r²SCAN gives the Ru vacancy (V_Ru) in orthorhombic Ru2Si in Pnma (remark: this method missed its lab check on diffusion in compounds) a defect formation energy (effective), E_f^eff, for the on-stoichiometry crystal at 300 °C of 1.48 eV.

r²SCAN gives the Al vacancy on Al-terminated D022 Al3Ta(101) (ideal cut, lowest-energy termination) (remark: not checked against measurements; this ideal face wouldn't be stable in equilibrium) an effective formation energy at 300 °C relative to the stoichiometric bulk crystal of 0.27 eV.

GGA-PBEsol predicts that the palladium vacancy on the palladium-terminated (11-20) face of Pd2Si in the Fe2P structure (most stable termination, unreconstructed) (remark: not checked against measurements; this ideal face wouldn't be stable in equilibrium; the crystal distorts easily, so it may depend on the cell) has an effective formation energy at 300 °C relative to the stoichiometric bulk crystal of 0.12 eV.

RPBE gives Ru–vacancy pair on the Al sublattice in cubic ruthenium aluminide in Pm-3m (remark: the same calculation in r2SCAN missed its lab check on diffusion in compounds; its lowest form is Ru vacancy plus 2 × Ru on Al's site; uses lower magnetic states in which it wasn't relaxed) a defect formation energy (effective), E_f^eff, for the on-stoichiometry crystal at 300 °C of 2.82 eV.

r²SCAN gives the Y vacancy on Al/Y-terminated D019 Al3Y(10-10) (most stable termination, unreconstructed) (remark: not checked against measurements) an effective formation energy at 300 °C relative to the stoichiometric bulk crystal of 0.71 eV.

RPBE gives the Al adatom on ScAl(111) (CsCl-type, Sc-terminated) (most stable termination, unreconstructed) (remark: not checked against measurements; this ideal face wouldn't be stable in equilibrium) an effective formation energy at 300 °C relative to the stoichiometric bulk crystal of -0.11 eV.

RPBE predicts that the surface vacancy V_Cu on Al/Cu-terminated CuAl(001) (C2/m structure) (ideal bulk cut, most stable termination, unit cell with β = 125°) (remark: not checked against measurements) has an effective formation energy at 300 °C relative to the stoichiometric bulk crystal of 0.22 eV.

GGA-PBEsol gives the Al vacancy on Al-terminated Os2Al3-type Ru2Al3(001) (ideal cut, lowest-energy termination) (remark: not checked against measurements; uses lower magnetic states in which it wasn't relaxed) an effective formation energy at 300 °C relative to the stoichiometric bulk crystal of 1.80 eV.

r²SCAN gives Ni vacancy in NiAl in Pm-3m (remark: this method missed its lab check on diffusion in compounds) a defect formation energy (effective), E_f^eff, for the on-stoichiometry crystal at 300 °C of 0.68 eV.

GGA-PBEsol predicts that the silicon vacancy defect on the Si-terminated (111) surface of TiSi2 (Strukturbericht C54) (top atoms shifted to the lowest form found in the cut's own cell, with a the shortest axis and c the longest) (remark: not checked against measurements; its lowest form is 2 × Si vacancy plus Si adatom; a lower form of the defect may exist) has an effective formation energy at 300 °C relative to the stoichiometric bulk crystal of 0.52 eV.

r²SCAN predicts that zirconium–silicon divacancy in orthorhombic zirconium monosilicide in Cmcm (remark: this method missed its lab check on diffusion in compounds) has a defect formation energy (effective), E_f^eff, for the on-stoichiometry crystal at 300 °C of 3.89 eV.

r²SCAN gives surface V_Si on Hf2Si(101) (CuAl2 prototype, Hf/Si termination) (most stable termination, unreconstructed) (remark: not checked against measurements; uses lower magnetic states in which it wasn't relaxed; this ideal face wouldn't be stable in equilibrium) an effective formation energy at 300 °C relative to the stoichiometric bulk crystal of 1.58 eV.

r²SCAN gives an isolated Al adatom on C15-structured Al2Ca(311) with Ca termination (most stable termination, unreconstructed) (remark: not checked against measurements; this ideal face wouldn't be stable in equilibrium) an effective formation energy at 300 °C relative to the stoichiometric bulk crystal of 0.09 eV.

r²SCAN predicts that Al–vacancy pair on the Pd sublattice in trigonal Pd2Al3 in P-3m1 (remark: this method missed its lab check on diffusion in compounds) has a defect formation energy (effective), E_f^eff, for the on-stoichiometry crystal at 300 °C of 1.45 eV.

r²SCAN gives the Ti adatom on Al-terminated Cmmm Al2Ti(001) (ideal cut, lowest-energy termination, with the a axis shorter than b) (remark: not checked against measurements; its lowest form is Ti on Al's site plus Al adatom; uses lower magnetic states in which it wasn't relaxed; this ideal face wouldn't be stable in equilibrium) an effective formation energy at 300 °C relative to the stoichiometric bulk crystal of 0.79 eV.

RPBE gives a native Si interstitial (Si_i) in hexagonal niobium disilicide in P6222 (remark: not checked against measurements) a defect formation energy (effective), E_f^eff, for the on-stoichiometry crystal at 300 °C of 3.21 eV.

GGA-PBEsol predicts that the Os adatom on Al-terminated CsCl-type OsAl(100) (ideal cut, lowest-energy termination) (remark: not checked against measurements) has an effective formation energy at 300 °C relative to the stoichiometric bulk crystal of 2.17 eV.

GGA-PBEsol gives a single Al vacancy at the Al-terminated P6/mmm-Zr4Al3(0001) surface (most stable termination, unreconstructed) (remark: not checked against measurements) an effective formation energy at 300 °C relative to the stoichiometric bulk crystal of 1.23 eV.

RPBE predicts that surface V_Ti on Ti5Si3(0001) (Mn5Si3 prototype, Si/Ti termination) (most stable termination, unreconstructed) (remark: not checked against measurements; its lowest form is Si vacancy plus Si on Ti's site; uses lower magnetic states in which it wasn't relaxed) has an effective formation energy at 300 °C relative to the stoichiometric bulk crystal of 1.64 eV.

RPBE gives a native Si interstitial (Si_i) in orthorhombic iridium monosilicide in Pnma (remark: not checked against measurements; the perfect crystal would probably distort at 0 K; the crystal distorts easily, so it may depend on the cell; may not be converged with the cell's size) a defect formation energy (effective), E_f^eff, for the on-stoichiometry crystal at 300 °C of 2.89 eV.

GGA-PBEsol gives the Ni vacancy on Si-terminated MnP-type NiSi(101) (top atoms shifted to the lowest form found in the cut's own cell) (remark: not checked against measurements; may depend on the cell's size; this form of the face wouldn't be stable in equilibrium) an effective formation energy at 300 °C relative to the stoichiometric bulk crystal of -0.25 eV.

r²SCAN gives Lu on Al's site paired with one Al vacancy in Al3Lu in Pm-3m (remark: this method missed its lab check on diffusion in compounds) a defect formation energy (effective), E_f^eff, for the on-stoichiometry crystal at 300 °C of 3.30 eV.

GGA-PBEsol gives the zirconium vacancy on the zirconium-terminated (110) face of Zr2Si in the CuAl2 structure (most stable termination, unreconstructed) (remark: not checked against measurements; this ideal face wouldn't be stable in equilibrium) an effective formation energy at 300 °C relative to the stoichiometric bulk crystal of 0.82 eV.

RPBE gives Zr adatom on C49 ZrSi2(001) (Si/Zr-terminated) (ideal truncation of the bulk crystal) (remark: not checked against measurements; its lowest form is Zr on Si's site plus Si adatom; uses lower magnetic states in which it wasn't relaxed; this ideal face wouldn't be stable in equilibrium) an effective formation energy at 300 °C relative to the stoichiometric bulk crystal of 1.92 eV.

RPBE predicts that the Au vacancy (V_Au) in monoclinic AuAl in P21/m (beta = 92°) (remark: the same calculation in r2SCAN missed its lab check on diffusion in compounds) has a defect formation energy (effective), E_f^eff, for the on-stoichiometry crystal at 300 °C of 0.65 eV.

GGA-PBEsol gives Zr vacancy in Zr3Al in Pm-3m (remark: the same calculation in r2SCAN missed its lab check on diffusion in compounds) a defect formation energy (effective), E_f^eff, for the on-stoichiometry crystal at 300 °C of 2.16 eV.

GGA-PBEsol gives the Al adatom on Al-terminated D513 Ni2Al3(10-10) (most stable termination, unreconstructed) (remark: not checked against measurements) an effective formation energy at 300 °C relative to the stoichiometric bulk crystal of 0.12 eV.

GGA-PBEsol predicts that the Lu vacancy (V_Lu) in orthorhombic lutetium monosilicide in Cmcm (remark: the same calculation in r2SCAN missed its lab check on diffusion in compounds) has a defect formation energy (effective), E_f^eff, for the on-stoichiometry crystal at 300 °C of 2.25 eV.

RPBE gives Y on Si's site paired with one Si vacancy in YSi in Cmcm (remark: the same calculation in r2SCAN missed its lab check on diffusion in compounds) a defect formation energy (effective), E_f^eff, for the on-stoichiometry crystal at 300 °C of 4.91 eV.

GGA-PBEsol gives the Ca vacancy on Ca-terminated CrB-type CaSi(110) (ideal cut, lowest-energy termination) (remark: not checked against measurements; uses lower magnetic states in which it wasn't relaxed; this ideal face wouldn't be stable in equilibrium) an effective formation energy at 300 °C relative to the stoichiometric bulk crystal of 0.13 eV.

r²SCAN gives Rh on Si's site paired with one Si vacancy in Rh2Si in Pnma (remark: this method missed its lab check on diffusion in compounds) a defect formation energy (effective), E_f^eff, for the on-stoichiometry crystal at 300 °C of 2.75 eV.

r²SCAN gives the Al adatom on Al-terminated L12 Al3Sc(210) (most stable termination, unreconstructed) (remark: not checked against measurements; this ideal face wouldn't be stable in equilibrium) an effective formation energy at 300 °C relative to the stoichiometric bulk crystal of -0.35 eV.